Calculated properties

formula	space group	system	theory	remark	result
titanium monosilicide	Pnma	Cr substituting for Ti, element-rich limits at μ_i = μ_i(pure element) or where a vacancy formation energy reaches zero, other compounds neglected	RPBE on r²SCAN geometries	not checked against measurements	Cr impurity formation energy in the Ti-rich limit, referenced to bulk Cr 1.69 eV; Cr impurity formation energy in the Si-rich limit, referenced to bulk Cr 0.22 eV
titanium silicon carbide	P63/mmc	Mn substituting for Ti, lowest-energy inequivalent site	r2SCAN	not checked against measurements	Mn impurity formation energy, referenced to bulk Mn and bulk Ti 1.88 eV
rhodium silicide	Pnma	Zn substituting for Si	r2SCAN	not checked against measurements	Zn impurity formation energy, referenced to bulk Zn and bulk Si 1.42 eV
an extra Ag atom in organosilicate glass (SiCOH) with two methyl groups to three Si	-	charge +2, Fermi level at mid-gap, mean over cells' lowest sites	r2SCAN	not checked against measurements; the glass is a bond-switching model	E_sol (ref. bulk Ag) 6.14 eV; E_sol vs. isolated Ag atom 3.27 eV
tungsten	Pm-3n	Re substitutional, lowest-energy inequivalent site	RPBE on r²SCAN geometries	not checked against measurements	dissolution energy of Re, referenced to bulk Re -0.24 eV
Ta2C	P-3m1	Fe on Ta's site, rich limits set by the pure elements or spontaneous vacancies, ignoring other compounds	PBEsol on r²SCAN geometries	not checked against measurements	Fe impurity formation energy in the Ta-rich limit, referenced to bulk Fe 2.25 eV; Fe impurity formation energy in the C-rich limit, referenced to bulk Fe 1.25 eV
an extra Si atom in amorphous Ni55W45	-	relaxed from the largest voids, mean over sites	PBEsol on r²SCAN geometries	not checked against measurements; a learned potential made the glass	E_sol (ref. bulk Si) -1.18 eV; solution energy at the saddle point of the lowest-barrier hop, relative to bulk Si 0.38 eV
Mo3Si	Pm-3n	Ca on Mo's site	optB86b-vdW on r²SCAN geometries	not checked against measurements	Ca impurity formation energy, referenced to bulk Ca and bulk Mo 2.51 eV
TiB2	P6/mmm	Fe on B's site	r2SCAN	not checked against measurements; may not be converged with the cell's size	Fe impurity formation energy, referenced to bulk Fe and bulk B 5.29 eV
RuTi	Pm-3m	Mn substituting for Ti	optB86b-vdW on r²SCAN geometries	not checked against measurements; may not be converged with the cell's size	Mn impurity formation energy, referenced to bulk Mn and bulk Ti 1.57 eV
niobium disilicide	P6222	Ga interstitial	PBEsol on r²SCAN geometries	not checked against measurements; it pushes an atom of Si off its site	dissolution energy of Ga, referenced to bulk Ga 3.58 eV
niobium trialuminide	I4/mmm	La substituting for Nb	RPBE on r²SCAN geometries	not checked against measurements	La impurity formation energy, referenced to bulk La and bulk Nb 2.70 eV
pentatitanium trisilicide	P63/mcm	In substituting for Si, element-rich limits at μ_i = μ_i(pure element) or where a vacancy formation energy reaches zero, other compounds neglected	RPBE on r²SCAN geometries	not checked against measurements	In impurity formation energy in the Ti-rich limit, referenced to bulk In 0.35 eV; In impurity formation energy in the Si-rich limit, referenced to bulk In 2.35 eV
IrAl	Pm-3m	Ti on Ir's site	r2SCAN	not checked against measurements; the ideal crystal is unstable in this method	Ti impurity formation energy, referenced to bulk Ti and bulk Ir 1.37 eV
titanium	P63/mmc	P interstitial, minimum-energy position, CN = 6 (P–Ti), via dissociation of PH3 into dissolved P and free H2	r²SCAN+rVV10 on rescaled r²SCAN geometries	not checked against measurements	dissolution energy neglecting zero-point vibrations -1.28 eV; ΔE_sol (with r2SCAN ZPE correction) -1.45 eV
TaC	Fm-3m	Re on Ta's site	RPBE on r²SCAN geometries	not checked against measurements	Re impurity formation energy, referenced to bulk Re and bulk Ta 2.82 eV